Computed values

* clean Mo(110), reaction MoCl5 → MoCl4* + Cl* at a full inhibitor layer of methanesulfonic acid (bound by MeSO3H → CH3SO3* + ½ H2; 5.9 per nm²), 1.54 nm² cell: rev-vdW-DF2//r2SCAN+rVV10 (remark: not checked against measurements; the inhibitors move aside, over an unknown barrier) ΔETS (vs. separated reactants) 1.78 eV, E(adsorbed products) − E(separated reactants) 0.63 eV
* breaking of the In-O bond in a cluster model of In2O3, InF2(H2O)-OIn(OH)2(H2O), on reaction with OH⁻ in the aqueous phase, 3 further explicit waters, etchant at 1 mol/L, hydrolysis: ωB97M-V/C-PCM//B3LYP-D4 (remark: this method missed its lab check; the metal has fewer neighbors than in many solids, so may react far more easily than its film; the metal may hold too few waters; ωB97M-V's barriers on metals are below measured ones; forms with a further bridge, which can be much lower, were left out) Gibbs free energy of activation ΔG‡ at 25 °C for the greatest climb from the reactants or any previously reached minimum 45.7 kJ/mol, log10(k_Eyring/s⁻¹) per bond at 25 °C with 1 mol/L etchant 4.8
* amorphous Si3N4 with 4.3 NH2 and 4.3 NH per nm², ZrCl4 adsorbed, 1.16 nm² cell: HSE06-D3(BJ)//r2SCAN+rVV10 (remark: not checked against measurements; one patch of a glass that a learned potential made; the slab has a lower form) energy of molecular adsorption, with negative values meaning bound -2.35 eV
* normal Hf-O bond near the interface of a-HfO2 on a-InGaZn4O7, 1.7 Å into the amorphous HfO2 from interface 2, total charge 0, reaction: among the atoms of Hf-O + HF, a step that breaks In-F, Zn-F, Hf-O, Hf-O and O-H and forms Zn-O, O-H, Hf-F and Hf-F: r²SCAN (remark: one path at one site in one model; a more direct path may be much lower; may include a change elsewhere in the stack; not checked against measurements) Ea,fwd 1.91 eV, activation energy for the reverse reaction, Ea,r 0.95 eV